Computed values

1. In$_{2}$Cu$_{6}$N (space group Fm-3m, No. 225): SG4 formation energy 0.19 eV/atom
2. KNa2P (space group R3m): SCAN (remark: doubtful: it includes the strain energy of another functional's geometry) formation energy -0.38 eV/atom
3. Ca2MgH6 (space group P-3m1): WC formation energy -0.46 eV/atom
4. In$_{3}$RhIrTi$_{3}$ (space group P-6, No. 174): r2SCAN meta-GGA formation energy -0.59 eV/atom
5. Au$_{3}$AgLa$_{2}$Si$_{4}$ (space group C222, No. 21): r2SCAN meta-GGA formation energy -0.65 eV/atom
6. VCsP$_{2}$ (space group Fd-3m, No. 227): r²SCAN+D3(BJ)-ATM+SOC formation energy -0.45 eV/atom
7. Pd$_{3}$ZrB (space group Pm-3m, No. 221): GAM formation energy -0.19 eV/atom
8. ZrTa$_{5}$CN$_{2}$ (space group P3m1, No. 156): PET-OMat-S (machine-learned potential) formation energy -0.84 eV/atom
9. ZnCd5Se6 (space group C2): HSE06 hybrid DFT formation energy -0.65 eV/atom
10. Nb$_{2}$Hf$_{2}$CN$_{3}$ (space group P4mm, No. 99): BLYP (remark: doubtful: it includes the strain energy of another functional's geometry) formation energy -1.23 eV/atom
11. Au$_{3}$Pt$_{2}$Ba (space group Cmmm, No. 65): PET-OMat-S (machine-learned potential) formation energy -0.51 eV/atom
12. ZnCdMg$_{2}$S$_{4}$ (space group Cm, No. 8): r2SCAN meta-GGA formation energy -1.27 eV/atom